Computed values

r²SCAN+rVV10 gives tetragonal Cs₂CuInCl₆ [P4/mmm] a magnetic moment of 0.00 μB per atom.
r²SCAN+U predicts that Mn3O5 [P2/c] has a largest atomic moment of 3.41 μB, a magnetisation of 1.58 T and a lead of parallel spins over the best other order of 12.7 meV per magnetic atom.
r²SCAN predicts that tetragonal Os₃Al₄Ge₂ [P4/mmm] has a volume of 14.8 Å³ per atom.
HSE gives orthorhombic Na₇Lu₇Cd₂O₁₆ [P222] a magnetic moment of 0.00 μB per atom.
G0W0 from HSE06 predicts that tetragonal CsBaPoF [P4/nmm] (start: HSE06) has a least direct gap by G0W0 from HSE06 of 2.58 eV and an excess of the least direct gap over the band gap by G0W0 from HSE06 of 0.00 eV.
r²SCAN+U gives tetragonal ZnCoMn₂O₄ [P4̄2m] a formation energy of -1.70 eV per atom.
AFQMC on cohesion (against r²SCAN) gives dolomite (CaMg(CO₃)₂) a correction by AFQMC to the cohesive energy of -0.09 eV per atom.
r²SCAN+rVV10 gives tetragonal NbGeSb [P4/nmm] a magnetic moment of 0.00 μB per atom.